Al on La's site next to a vacancy of O in hexagonal La2O3 in P-3m1 (charge +1, at a 6-fold site of O, C1 but nearly Cs symmetry) was studied in DFT-r2SCAN, where its mean separation of the defect's aluminum atom from 4 neighbouring oxygen atoms equals 1.802 Å and its net spin magnetic moment equals 1 Bohr magnetons.
Interstitial S (Sᵢ) diffusion in orthorhombic Mo₂C in Pbcn (at rest S takes a site of C and pushes that atom out, in the fastest direction, along [001], under 1 bar of S2, as if the solution stayed dilute and no compound formed) was studied in RPBE + harmonic transition-state theory on rescaled r²SCAN geometries and vibrations (remark: not checked against measurements; the lowest interstitial has a host atom off its site, which may take a high barrier to reach; in the undisturbed crystal it would dissolve less, bind to vacancies more strongly and perhaps move faster; one saddle of the network is mostly a move of host atoms, with an assumed prefactor; reaching this path from the most stable site may cost more), where its log₁₀ of the permeability Φ (atoms m⁻¹ s⁻¹) at 100 °C equals -35.6, its log₁₀ of the permeability Φ (atoms m⁻¹ s⁻¹) at 400 °C equals -12.1 and its log₁₀ of the permeability Φ (atoms m⁻¹ s⁻¹) at 800 °C equals -1.2.
oxygen vacancy in amorphous indium–gallium–zinc oxide (In:Ga:Zn atomic ratio 5:1:3) (168-atom sample no. 2) was studied in DD-PBE0 (remark: a learned potential made the glass; not checked against measurements; corrected for the glass's own relaxation), where its macroscopic migration barrier, highest saddle on the easiest long-range path minus deepest-site energy, q = +2 equals 1.56 eV.
The reaction H(g) + SiH3* → SiH2* + H2(g) (abstraction by a radical) at a surface Si atom on 3C-SiC(001)-2×1, otherwise covered with H (a neighbouring Si bears H, 1.52 nm² cell) was studied in rev-vdW-DF2//r²SCAN+rVV10 (remark: not checked against measurements), where its reaction energy from separated reactants to separated products equals -0.94 eV, its reaction energy ΔE, separated reactants → adsorbed products (before desorption) equals -0.98 eV and its E_des (product) equals 0.04 eV.
Within PBEsol on r²SCAN+rVV10 geometries, (0001)-oriented wurtzite Ga₀.₆₇Sc₀.₃₃N between shorted (111)-oriented copper electrodes (8 cation planes thick, ordered alloy with zigzag chains of the rarer cation, fcc Cu strained to fit the film, abrupt single-domain model) (remark: not checked against measurements) is found to have an electric field across the film thickness (negative when opposing the polarisation) of 0.0 MV/cm.
Within RPBE//rev-vdW-DF2, the SiHCl₃ adsorbate on the Si termination of NiSi₂(111) with an existing CO adlayer (7.8 CO nm⁻²) (1.15 nm² cell) (remark: the same calculation in rev-vdW-DF2 missed its lab check on clean surfaces; the surface itself rearranges; the layer rearranges into a lower form than its reference; the layer is metastable) is found to have a binding energy to the surface (negative if bound) of 0.19 eV and a shift in adsorption energy vs. the clean surface (positive if weaker) of -0.04 eV.
The reaction Sr(PMe3)* + 2 F* → Sr vacancy + SrF2(PMe3)(g) at a top Sr atom (originally bonded to 7 F) on SrF₂ surface with (111) orientation (1.29 nm² cell) was studied in r²SCAN+rVV10 (remark: not checked against measurements), where its energy to desorb the etch product equals 6.55 eV.
Within r²SCAN+rVV10, the band of the torsion of CH3 bonded to N (mixed with the skeletal bend at Ir bonded to 9 Ir and N; skeletal bend at N bonded to two C and two Ir; one mode per cell) at the reacting site after the step SiMe3* → SiMe2* + Me* (earlier: SiMe3(NMe2) dissociates at its bond to NMe2) on bare Ir(111) surface (1.0 nm² cell) (remark: such values missed their lab check in r2SCAN+rVV10; the product may have lower forms) is found to have a harmonic frequency of 332 cm-1 and a harmonic frequency with H replaced by D of 299 cm-1.
An O atom (neighbours Ga at 1.84 Å (which has 4 O), Zn at 1.95 Å (4 O), In at 2.12 Å (5 O)) in amorphous phase of InGaZnO₄ (3 K/ps quench) (defect-free, quenched sample 7, 1 eV broadening, energy scale calibrated to ZnO's measured peak) was studied in r²SCAN with half a core hole (remark: not checked against measurements; a learned potential made the glass), where its X-ray absorption cross-section σ at O K-edge peak 1 of 2 equals 0.88 Mb and its absolute height of the 2nd of 2 peaks in the oxygen K-edge absorption spectrum equals 1.10 Mb.
Within DD-PBE0 on HSE06 geometries, Ba on Hf's site next to Sn on Hf's site in monoclinic HfO2 in P21/c (charge -1, spin 1/2, about C1 symmetry, nucleus: Ba with 8 O at 2.38 to 3.21 Å, part of the defect, 4.43 Å from the atom with the most spin) is found to have a Ba-137 NQCC of -118 MHz and a Voronoi spin population of the atom of 0.020 electrons.
Within r²SCAN on HSE06 geometries, P on the In site next to P on the In site in ZB InP (charge -1, spin 1/2, about C1 symmetry, nucleus: P with 3 P at 2.22 to 2.26 Å, part of the defect, 4.81 Å from the atom with the most spin) (remark: this charge is never the stable one) is found to have a Voronoi spin population of the atom of 0.002 electrons.
wz-BeO with a cation-site Mg concentration of 25% (stress-free, one quasi-random Be36Mg12O48 cell, uniform polarization reversal through the layered hexagonal structure) was studied in DFT (LDA) (remark: the same calculation in r2SCAN+rVV10 missed its lab check; real films switch at far lower fields), where its ideal coercive field from the steepest point of the switching energy profile, forward equals 40.4 MV/cm and its intrinsic switching field from the maximum slope of the energy path, backward equals 38.3 MV/cm.